Simulation summary

gaseous IrF2, name: iridium difluoride / ωB97X-D3(BJ) / harmonic wavenumber of normal mode 1 of 4 in order of increasing frequency 172 cm-1 / harmonic wavenumber of normal mode 2 of 4 in order of increasing frequency 174 cm-1 / harmonic wavenumber of normal mode 3 of 4 in order of increasing frequency 683 cm-1 / harmonic wavenumber of normal mode 4 of 4 in order of increasing frequency 691 cm-1
gas-phase reaction SiCl4(SMe2) → SiCl4 + Me2S / CCSD(T)//PBE0-D3(BJ) (remark: not checked against measurements; a ligand is only loosely held) / reaction enthalpy for bond cleavage at 298 K 9.8 kJ/mol
short-circuited TiN(111)/wz-Al0.67Sc0.33N(0001)/TiN(111) heterostructure with each electrode terminated by its Ti plane, 12 cation layers, ordered alloy whose minority cations form zigzag chains, rocksalt TiN pseudomorphic to the film, single ferroelectric domain, abrupt junctions / LDA on r2SCAN+rVV10 geometries (remark: the same calculation in r2SCAN+rVV10 missed its lab check; the electrode is strained by up to 5.6%; includes any change in the interface's bonding) / Φ_n(P away from electrode) − Φ_n(P toward electrode) -0.93 eV
hydroxylated monoclinic ZrO2(-111), with 4.5 bridging OH per nm², H2 adsorbed on a full inhibitor layer of butanal (bound by butanal + H* → C4H9O*; 3.0 per nm²), 1.33 nm² cell, gas at 10 Pa / transition-state theory on rev-vdW-DF2//r2SCAN+rVV10 (remark: r2SCAN+rVV10 missed its lab check on layers' densities and losses; the reference surface relaxed to a lower form) / log10(equilibrium coverage) of the molecularly adsorbed species at 250 °C, as a fraction of sites and with reactions neglected -8.2
unsupported (010) nanosheet comprising 2 cationic layers of antipolar Pbca-HfO2, hkl relative to a 10.0 Å × 5.2 Å × 5.0 Å cell, unpassivated / PBEsol on r2SCAN+rVV10 geometries (remark: not checked against measurements; the film left that phase as it relaxed, and what it became depends on the search) / slab energy in excess of the bulk crystal divided by the total area of both surfaces 1.347 J/m^2 / energy with respect to the bulk monoclinic (P21/c) phase 1099.4 meV per cation / absolute vacuum-level difference between the two surfaces 0.00 eV
clean Mo(110), reaction Ta(NMe2)5 → TaC8H23N4* + C2H6N* + H* (in which further bonds part too; Ta(NMe2)5 = pentakis(dimethylamido)tantalum), 1.12 nm² supercell / optB88-vdW//r2SCAN+rVV10 (remark: r2SCAN+rVV10 missed its lab check on barriers; a lower path may exist; other bonds change too) / apparent barrier (transition state vs. separated reactants) -1.65 eV
bare Ru(0001), band of the C-H stretch of CH3 bonded to N (the lower in wavenumber of 2 such; 2 modes per cell) at the reacting site before the step NMe2* + H* → HNMe2 (earlier: HNMe2 dissociates at a bond to H), 1.0 nm² cell / r2SCAN+rVV10 / d_avg of the bonds involved in the stretching mode 1.111 Å / Cartesian harmonic force constant k coupling the two atoms along their bond 24.5 eV/Å²
GaN, defect pair of a missing Ga atom and a substitutional Mg impurity at the Ga site (V(Ga)–Mg(Ga)), charge -1, spin 3/2, about C1 symmetry, nucleus: Mg with 4 N at 2.01 to 2.06 Å, part of the defect, 2.01 Å from the atom with the most spin / DFT-HSE06 (remark: the isotropic part lacks core polarization) / principal value of A(²⁵Mg) with the lowest magnitude 0.93 MHz / principal value of A(²⁵Mg) with the second-largest magnitude 1.31 MHz / ²⁵Mg HFC principal component A_ii (largest in magnitude) 1.42 MHz
low-density a-InGaZnO4 model with ρ = 5.24 g·cm⁻³, O atom (neighbours Ga at 1.85 Å (which has 4 O), Ga at 1.93 Å (5 O), Zn at 2.12 Å (4 O), In at 2.25 Å (6 O); 3.6 Å from the defect) at an O vacancy (charge 0; the missing O was bonded to 2 In and 1 Ga; nearest metals In at 1.7 Å, In at 1.8 Å, Ga at 2.2 Å, Ga at 2.9 Å and In at 3.4 Å) / DFT-r2SCAN (remark: not checked against measurements; a learned potential made the glass; with the core hole its sign may differ) / initial-state O 1s core-level binding energy shift relative to the O average in the defect-free film -0.06 eV / initial-state O 1s core-level binding energy shift relative to the same atom in the defect-free structure -0.61 eV
all-amorphous Al2O3-on-InGa3Zn2O8 stack, In atom (bonded to 6 O at 2.13 to 2.30 Å; 1.2 Å into the amorphous InGa3Zn2O8 from the interface) in a stack / r2SCAN ΔSCF on HSE06 geometries (remark: atoms' shifts narrowly missed their lab check; one small model of the interface) / In 3d binding energy shift relative to the average inside the amorphous InGa3Zn2O8 -0.13 eV
non-polar Pbcn phase of HfO2 with 3.12% of the cations replaced by Sr and 1.56% of the O sites vacant for charge compensation, -1% biaxial strain relative to the polar phase's (001) plane, lowest-energy orientation for this phase, one Hf31SrO63 SQS cell / DFT-r2SCAN (remark: not checked against measurements) / calculated E_g (counting any defect levels) 4.2 eV
first transition state in the aqueous cleavage of the Si-Si bond of Si(GeH3)(SiH3)(OH)-SiH3 (a cluster model of SiGe) by HF, 3 further explicit waters, etchant at 1 mol/L, associative path; at this point: Si-F forms and 2 H transfers / ωB97M-V/SMD//B3LYP-D4 / WBI of the Si–Si bond to the leaving group 0.94 / intrinsic atomic orbital partial charge on the central silicon atom 0.76 e / leaving Si atom charge (IAO) 0.35 e / Wiberg bond index of the forming Si–F bond 0.31
gas-phase reaction HfCp2Cl2 + cyclo[CH2SiH2CH2SiH2] → Hf(CH2SiH2CH2SiH2Cl)Cp2Cl, second reactant: a molecular model of a carbosilane ring of two Si; surface modeled: a low-k organosilicate / ωB97X-D3(BJ) / d(Hf-Cl) for the reacting bond of reactant 1 2.41 Å / Mayer bond order in reactant 1 of the Hf–Cl bond involved in the reaction 1.03 / Hf partial charge in the first reactant (Hirshfeld scheme) 0.51 e / length of the silicon–carbon bond that reacts in the second reactant 1.89 Å / Mayer bond order of the second reactant's reacting silicon–carbon bond 1.03 / Hirshfeld partial charge on Si at the reaction site of the second reactant 0.34 e
NH2- and NH-covered beta-phase Si3N4(0001) (6.0 and 6.0 per nm², respectively), Si atom (in F2Si; bonded to 2 F, and to N and Si of the surface) of reacted SiF2 (turned into F2H2NSi (with NH2 from the slab, on Si)), adsorbed at an areal density of 0.67/nm² / r2SCAN ΔSCF on r2SCAN+rVV10 geometries (remark: its lab check passed, but had no case like this; other products may be lower) / Si 2p3/2 core-electron binding energy (CEBE) from the adsorbate-free substrate's vacuum level on a scale anchored to one measured line 105.99 eV / ΔBE(Si 2p3/2) vs. the substrate peak 1.32 eV / Si 2p3/2 initial-state shift vs. the substrate line 0.79 eV / final-state relaxation term in BE(Si 2p3/2) − BE(substrate Si 2p3/2) 0.53 eV
Al(CH3)3F* -> Al(CH3)3* + F* on γ-TiAl(110) with Al termination / rev-vdW-DF2 (remark: this method puts whole depositions too far uphill) / energy of reaction with all species adsorbed separately 0.10 eV
GaP, substitutional Ge impurity at the Ga site (Ge(Ga)), BTE-RTA, T = 300 K, q = +1, n_def = 1e20 cm⁻³, carrier-phonon scattering not included / r2SCAN + T-matrix and Boltzmann transport (remark: this method missed its lab check on dopants that give free carriers; the defect's scattering is probably a little low) / phonon frequency f_50 at 50% of the accumulated κ_ph 2.0 THz / MFP at the 50% point of the phonon thermal conductivity accumulation function 810 nm
SnCl2(NH3)(g) dissociating to SnCl2(g) and NH3(g) / B2GP-PLYP-D3(BJ)//ωB97X-D3(BJ) (remark: not checked against measurements) / BDE(0 K) 0.89 eV
non-crystalline SiO2 with 4.1 surface OH groups per square nanometer, reaction C2H2N3* + H* → triazole at a full inhibitor layer of 1,2,4-triazole (bound by triazole + OH* → C2H2N3* + H2O; 3.4 per nm²), 1.45 nm² supercell / HSE06-D3(BJ)//r2SCAN+rVV10 (remark: r2SCAN+rVV10 missed its lab check on layers' densities and losses; one patch of a glass that a learned potential made; the slab has a lower form) / reaction energy to the separated products 1.97 eV
one Sb atom on free-standing pristine monolayer 1H-MoSe2, where it lands, in a periodic sheet of 81 atoms / r2SCAN+rVV10 / highest occupied eigenvalue aligned to the electrostatic vacuum potential on the atom's side -5.31 eV / lowest unoccupied eigenvalue aligned to the electrostatic vacuum potential on the atom's side -4.00 eV
gaseous MoCl2Br3, name: tribromodichloromolybdenum / ωB97M-V//ωB97X-D3(BJ) (remark: not checked against measurements; a ground state's spin is unsure) / adiabatic IP 9.23 eV
clean Cu(111), reaction MoO2Cl2 → MoO2Cl* + Cl* at a full inhibitor layer of acetylacetone (enol) (bound by Hacac → C5H7O2* + ½ H2; 2.7 per nm²), 1.48 nm² supercell / r2SCAN+rVV10 (remark: not checked against measurements; from a constrained structure, not a true saddle; the inhibitors move aside, over an unknown barrier; the top may be a constrained point on the way into the layer) / apparent barrier (transition state vs. separated reactants) -0.66 eV / inhibitor-induced shift in transition-state energy (inhibited minus uninhibited surface, each at its best site) 0.71 eV
the gas-phase reaction ReCp(CO)2(NCMe) → ReCp(CO)2 + MeCN, NCMe: acetonitrile / a collision-limit estimate on r2SCAN-D4//PBE0-D3(BJ) (remark: not checked against measurements) / log10 of an upper bound on the high-pressure rate constant in s⁻¹ at 200 °C -3.1 / log10 of an upper bound on the high-pressure rate constant in s⁻¹ at 300 °C 0.5 / log10 of an upper bound on the high-pressure rate constant in s⁻¹ at 400 °C 3.1
β-Ga2O3, substitutional As impurity at the O site (As(O)), 3-fold O site (bonded to 2 tetrahedral Ga), q = -1, off-site As, without phonon–carrier scattering, defect density 1e20 cm⁻³, orientational average / HSE06 (partly with r2SCAN force constants) + T-matrix and Boltzmann transport (remark: the same calculation in r2SCAN missed its lab check on dopants that give free carriers; the defect's scattering is probably a little low; probably a little high, from the phonon mesh) / decrease in the lattice contribution to the thermal conductivity at room temperature 24 % / extra thermal resistivity at room temperature 20 m K/kW
TaCl5 adsorption on Si(100)-2×1 with a single F on each atom of every dimer, molecular adsorption, coverage 0.85 nm⁻² / HSE06-D3//r2SCAN+rVV10 (remark: not checked against measurements) / E_ads (negative for stable adsorption) -0.82 eV
Hf on W's site in free-standing monolayer 2H-WSe2 / r2SCAN+rVV10 (remark: such values missed their lab check) / E(2−/−) - E_VBM 1.44 eV / E_CBM - E(2−/−) 0.26 eV / vacuum-aligned ε(-1/-2) -3.90 eV
wurtzite GaN containing 33.3 at.% lanthanum relative to total cations, (0001) film, -1% biaxial strain, one Ga32La16N48 SQS, single-domain / DFT-PBEsol (remark: not checked against measurements) / elastic constant C11 167 GPa / elastic constant C12 96 GPa / elastic constant C13 95 GPa / elastic constant C33 213 GPa / elastic constant C44 33 GPa
pair of neutral Cl and Ir atoms in vacuum, spin treatment: unrestricted, state: lowest found / scalar-relativistic r2SCAN / number of excess majority-spin electrons at a distance of 0.3 Å 0.00 / number of excess majority-spin electrons at a distance of 0.35 Å 0.00 / number of excess majority-spin electrons at a distance of 0.4 Å 0.00 / number of excess majority-spin electrons at a distance of 0.45 Å 0.00 / number of excess majority-spin electrons at a distance of 0.5 Å 0.00 / number of excess majority-spin electrons at a distance of 0.6 Å 0.00
SiMe3Cl adsorbed on bare θ-TaN(0001), ending in Ta, molecular adsorption, coverage 1.12 nm⁻² / r2SCAN+rVV10 (remark: this method missed its lab check; the surface is metastable, as it has a lower form; at best metastable, as a reacted form is lower in r2SCAN+rVV10) / E_ads (negative for stable adsorption) -0.99 eV
the reaction RhO(EtCp)* → RhO* + (EtCp)* on Rh(111) / RPBE//rev-vdW-DF2 (remark: DFT didn't follow the whole path) / activation energy from the adsorbed reactant 1.63 eV
SiC (space group P6_3mc), cleavage fracture on (01-12) planes, 4H phase, two C-terminated surfaces formed by splitting a single atomic layer between them / r2SCAN+rVV10 on r2SCAN geometries (remark: not checked against measurements; this cut was chosen for its relaxed work, and a flat one may break fewer bonds) / peak cohesive stress in unrelaxed cleavage, approximated by the stress at r2SCAN's peak-stress opening 77.5 GPa
wurtzite AlN with Zn on 16.7% of the cation sites and Si on 16.7% of the cation sites, (0001) film at -1% biaxial strain, one quasi-random Al32Zn8Si8N48 cell / DFT-PBEsol (remark: not checked against measurements) / lattice parameter a 3.074 Å / c-axis lattice constant 5.036 Å
gaseous TaCl5(NMe3), name: pentachloro(trimethylamine)tantalum / binary-encounter-Bethe (BEB) theory on Hartree-Fock orbitals with an ωB97M-V threshold (remark: not checked against measurements; Hartree-Fock's electronic state may differ from DFT's) / total electron-impact ionization cross section Q_ion(12 eV) 0.191 Å² / total electron-impact ionization cross section Q_ion(15 eV) 2.52 Å² / total electron-impact ionization cross section Q_ion(20 eV) 9.12 Å² / total electron-impact ionization cross section Q_ion(30 eV) 18.6 Å² / total electron-impact ionization cross section Q_ion(50 eV) 26.6 Å² / total electron-impact ionization cross section Q_ion(70 eV) 28.3 Å²